Calculated properties

With DFT-PBEsol, we obtain for ordered Si0.5Ge0.5 (P2_1) (-3% uniaxial deformation along [100], cell otherwise fixed) a static dielectric constant of 29.8.
Calculations on GaIn2Lu2N5 (R-3m) with DFT-r2SCAN (remark: without LO-TO splitting) yield a highest zone-center phonon of 605 cm-1.